Crystal & Space group & System & Method & Remark & Result \\
\hline
wurtzite ZnO & P63mc & F on O's site next to Si on Zn's site & r2SCAN & F_O–Si_Zn(+1) has rearranged away from the named sites; at or just beyond a band edge in HSE06 & transition level above valence band (+3/+1) 1.60 eV \\
CoNi3Si8 & Pm-3m & (110) surface, ending in Ni2Si4 over CoNiSi4 & r2SCAN & - & work function 4.86 eV \\
BaSr3O4 & Cmmm & interstitial Ba & HSE06 & further charges may be stable & transition level above valence band (+2/+1) 3.61 eV; transition level below conduction band (+2/+1) 0.55 eV \\
alpha-ZnP$_2$O$_6$ & - & point defect $\mathrm{Li_{Zn}}$ & r2SCAN with HSE06 band edges & further charges may be stable & emission width at 300 K (electron capture at charge 0) 0.94 eV \\
BaYCuTe2Se & Cmcm & Te vacancy & r2SCAN+rVV10 with HSE06 band edges & further charges may be stable & transition level above valence band (+2/+1) 0.76 eV; transition level below conduction band (+2/+1) 0.51 eV; transition level above valence band (+1/0) 0.83 eV; transition level below conduction band (+1/0) 0.44 eV \\
Ba$_2$LaGeSe$_5$ & Cmc2$_1$, orthorhombic & (001)-oriented surface, terminated by a half layer of Ba over Se & r2SCAN+rVV10 & - & work function 4.80 eV \\
delafossite AgAlO$_2$ & R$\bar{3}$m, rhombohedral & point defect $\mathrm{O_{i}}$, in equilibrium with the phases into which the crystal would decompose & r2SCAN with HSE06 band edges & further charges may be stable & formation energy with Fermi level at valence band top (charge 0) 3.60 eV; formation energy with Fermi level at valence band top (charge -1) 5.88 eV; formation energy with Fermi level at valence band top (charge -2) 8.21 eV \\
Mg$_2$Co$_2$AgZn$_5$ & P4/mbm, tetragonal & - & r2SCAN & - & volume 14.9 Å³ per atom \\
CdSiP$_2$ chalcopyrite & - & point defect $\mathrm{Si_{P}}$ & r2SCAN with HSE06 band edges & - & unpaired electrons (charge +1) 0.00; unpaired electrons (charge 0) 1; unpaired electrons (charge -1) 0.00 \\
cubic Y$_2$O$_3$ & - & $\mathrm{v_{Y}}$-$\mathrm{Si_{Y}}$ pair & r2SCAN & Si_Y–v_Y(+2) can rearrange into a lower defect; the host may rearrange around Si_Y–v_Y(+2); a lower state of Si_Y–v_Y(+2) may be missing; the host may rearrange around v_Y(+1) & binding energy (positive if they attract) (Si_Y(+1) + v_Y(+1) → Si_Y–v_Y(+2)) 0.55 eV \\
ZnSeO$_3$ & Pnma, orthorhombic & point defect $\mathrm{Li_{i}}$, in the growth that favours it most & r2SCAN with HSE06 band edges & further charges may be stable & formation energy with Fermi level in mid gap 2.68 eV \\
K2Mg2AsP & P4mm & C on As's site & r2SCAN+rVV10 with HSE06 band edges & - & emission width at 300 K (hole capture at charge -1) 0.33 eV \\
YRhGa & Pnma, orthorhombic & - & r2SCAN & - & volume 18.8 Å³ per atom \\
VSbO4 & I41md & (101) surface, ending in half a plane of O over Sb, from the bulk band edges & r2SCAN & - & electron affinity 3.91 eV \\
Ag2AsPSe4 & P1 & (011) surface, ending in Se over Se and As and, on the other side, ending in Ag over Se & r2SCAN+rVV10 & - & mean surface energy 0.38 J/m²; mean tensile surface stress averaged over directions 0.2 N/m \\
1T-ZrSe$_2$ & P$\bar{3}$m1, trigonal & point defect $\mathrm{N_{Se}}$ & HSE06 & - & transition level above valence band (0/-1) 0.00 eV; transition level below conduction band (0/-1) 0.96 eV \\